When the gas-phase reaction NbBr3 → NbBr2 + Br is calculated with a collision-limit estimate on r²SCAN-D4//PBE0-D3(BJ) (remark: not checked against measurements), the log10 of an upper bound on the high-pressure rate constant in s⁻¹ at 200 °C is -24.1, the log10 of an upper bound on the high-pressure rate constant in s⁻¹ at 300 °C is -17.1 and the log10 of an upper bound on the high-pressure rate constant in s⁻¹ at 400 °C is -12.1.

We ran r²SCAN+rVV10//rev-vdW-DF2 on Al(CH3CH(CH2)CH3)2(MeC(NMe)2)* dissociation to Al(CH3CH(CH2)CH3)(MeC(NMe)2)* + CH3CH(CH2)CH3* on Al/Rh-terminated RhAl(110) (Me-amd: N,N'-dimethylacetamidinate) (remark: this method puts whole depositions too far uphill) and found that its reaction energy for separately adsorbed reactants and products is -0.34 eV.

We ran ωB97M-V/SMD//B3LYP-D4 with 12 explicit outer waters on [SnCl2(OH)2(H2O)2] dissolved in water (octahedrally coordinated, singlet spin state) and found that its net IAO charge on the outer-sphere waters is 0.20 e.

We ran DD-PBE0 on HSE06 geometries on F at the O position paired with Sn at the Si position in alpha-quartz O2Si [P3221, trigonal] (charge 0, spin 1/2, about C1 symmetry, nucleus: Si with 4 O at 1.59 to 1.62 Å, 3.31 Å from the atom with the most spin) (remark: the isotropic part lacks core polarization) and found that its isotropic hyperfine constant a(²⁹Si) is -5.27 MHz and its axial component b of the ²⁹Si hyperfine tensor (A∥ = a + 2b) is -1.31 MHz.

When AlRu [Pm-3m, cubic] (stretched along [111], otherwise unconstrained) is calculated with r²SCAN (remark: run without spin, though a magnetic state lies lower at the highest stress), the relative change in volume ΔV/V0 under 1% tensile strain is 0.5 %, the relative change in volume ΔV/V0 under 2.5% tensile strain is 1.2 %, the relative change in volume ΔV/V0 under 5% tensile strain is 2.4 %, the relative change in volume ΔV/V0 under 7.5% tensile strain is 3.6 %, the relative change in volume ΔV/V0 under 10% tensile strain is 4.8 % and the relative change in volume ΔV/V0 under 12.5% tensile strain is 5.8 %.

When a surface Ti atom (bonded to 5 N, and to Cl of the adsorbate; 0.1 Å above the adsorbate-free surface's top heavy atom) beside the adsorbed product of the step HfCl4 → HfCl3* + Cl* on clean TiN(100) (at a coverage of 0.86/nm²) is calculated with RPBE ΔSCF on r²SCAN+rVV10 geometries (remark: its lab check passed, but had no case like this; the program warned about the relaxation's electronic state; the product may have lower forms), the Ti 2p3/2 chemical shift referenced to the substrate's own Ti 2p3/2 line is 0.44 eV.

We ran r²SCAN+rVV10 on Y,Ta co-doped antipolar orthorhombic Pbca HfO2 with 12.5% Y and 12.5% Ta on the cation sites (fully relaxed, single Hf24Y4Ta4O64 SQS) (remark: not checked against measurements) and found that its min(apc, bpc, cpc) is 5.014 Å, its length of the middle pseudocubic axis is 5.072 Å and its largest of the three pseudocubic cell lengths is 5.231 Å.

When an Al atom (in C4H10Al; bonded to 2 C, and to 2 Ni of the surface) of reacted AlEt3 (split into C4H10Al (on Ni) and C2H5 (on Si)) on bare Pnma-NiSi(010) (shortest cell edge along b) (at a coverage of 0.89/nm²) is calculated with PBEsol ΔSCF on r²SCAN+rVV10 geometries (remark: not checked against measurements; the thin slab distorts; the surface is metastable, as it has a lower form; other products may be lower), the core-level Al 2p3/2 binding-energy shift (relative to Al bonded to 3 C in gaseous AlEt3, after adding the adsorbate-free surface's work function) is -1.34 eV.

We ran HSE06 on r²SCAN geometries on an O atom (bonded to 1 In and 3 Zn; 3.07 Å from the defect) at an O vacancy holding two H (charge +2; as one H on metal and a hydroxyl; the missing O was bonded to 2 In and 1 Ga; nearest metals Ga at 1.8 Å, In at 2.4 Å, Zn at 2.9 Å, In at 3.0 Å and In at 3.7 Å) in a-InGaZnO4 obtained at a quenching rate of 270 K ps⁻¹ (remark: such values missed their lab check; a learned potential made the glass) and found that its nuclear quadrupole coupling constant C_Q of ¹⁷O is 3.03 MHz.

We ran r²SCAN molecular dynamics on one impact of a neutral 15 eV He atom on bare W(100) (incident along the normal, on a line that passes 1.87 Å from W at the top and 1.94 Å from W at the top, slab at 0 K, depths below the host's highest atom, negative above it) (remark: one trajectory, not a mean) and found that its depth of the projectile at t = 0.5 fs is -2.97 Å, its depth of the projectile at t = 2.9 fs is -2.32 Å, its depth of the projectile at t = 5.4 fs is -1.67 Å, its depth of the projectile at t = 7.9 fs is -1.02 Å, its depth of the projectile at t = 10.6 fs is -0.38 Å and its depth of the projectile at t = 13.6 fs is 0.25 Å.

When Ca at the Hf position in monoclinic HfO2 (net spin moment: 0 μB for charge 0, 1 μB for charge -1, metastable defect configuration for charge -1) is calculated with DD-r²SCAN (remark: one charge is never the lowest (negative U)), the trap level Et − Ev (-/0) is 1.81 eV and the trap depth Ec − Et (-/0) is 4.77 eV.

When gas-phase In(OAc)⁺ production via e⁻ + In(OAc)2 → In(OAc)⁺ + OAc + 2e⁻ is calculated with PBE0-D3(BJ)//ωB97X-D3(BJ) (remark: not checked against measurements), the thermochemical reaction threshold ΔE(0 K) is 10.67 eV.

We ran transition-state theory with Eckart tunneling on PW6B95-D3(BJ)//ωB97X-D3(BJ) on the gas-phase reaction Si(CH3)3(N(CH3)2) + Si(NH2)(OSiH3)3 → Si(CH3)3(NHSi(OSiH3)3) + HN(CH3)2 (second reactant: a molecular model of an amino group on oxide; surface modeled: silicon oxynitride) (remark: not checked against measurements) and found that its log10 of the high-pressure-limit rate constant (cm³ molecule⁻¹ s⁻¹) at 100 °C is -32.3, its log10 of the high-pressure-limit rate constant (cm³ molecule⁻¹ s⁻¹) at 200 °C is -29.3, its log10 of the high-pressure-limit rate constant (cm³ molecule⁻¹ s⁻¹) at 300 °C is -27.3 and its log10 of the high-pressure-limit rate constant (cm³ molecule⁻¹ s⁻¹) at 400 °C is -25.9.

When MoCl4 adsorbed on Cl-precovered Mo(110) with 8.0 Cl atoms per nm² (lateral cell area: 1.12 nm²) is calculated with RPBE//rev-vdW-DF2 (remark: the same calculation in rev-vdW-DF2 missed its lab check on clean surfaces; the layer rearranges into a higher form than its reference, and a lower one may exist; an adsorbed state may be short-lived), the Ead (negative = bound) is 2.38 eV.

When the reaction N-H* + HfCp(NMe2)3 → N-Hf(C5H5)(NMe2)2* + HNMe2 (HfCp(NMe2)3 = (cyclopentadienyl)tris(dimethylamido)hafnium) at a full inhibitor layer of 1,2,4-triazole (bound by triazole + NH2* → C2H2N3* + NH3; 3.4 per nm²) on amorphous Si3N4 with 4.3 NH2 and 4.3 NH per nm² (1.16 nm² cell, gas at 10 Pa) is calculated with transition-state theory on r²SCAN+rVV10 (remark: not checked against measurements; an unconfirmed saddle; its edge-sharing tetrahedra may be unusually reactive; one patch of a glass that a learned potential made; the slab has a lower form; with estimated vibrations), the kB T² d ln k/dT for the reaction from the adsorbed state at 250 °C is 0.61 eV, the log₁₀ of the Arrhenius prefactor for the surface reaction starting from the adsorbed state, in s⁻¹, at 250 °C is 13.1, the log10 of the rate constant from the adsorbed state in s⁻¹ at 250 °C is 7.2 and the log10 of the reaction probability per impingement at T = 250 °C is -6.1.

When an O atom (bonded to 1 In, 1 Ga and 2 Zn; 3.38 Å from the defect) at an O vacancy (charge 0; the missing O was bonded to 2 In and 1 Ga; nearest metals Ga at 1.6 Å, In at 1.9 Å, In at 2.6 Å, Zn at 2.7 Å and Zn at 2.9 Å) in amorphous indium gallium zinc oxide with an atomic ratio of In:Ga:Zn = 2:1:1 is calculated with HSE06 on r²SCAN geometries (remark: such values missed their lab check; a learned potential made the glass), the nuclear quadrupole coupling constant C_Q of ¹⁷O is -3.98 MHz.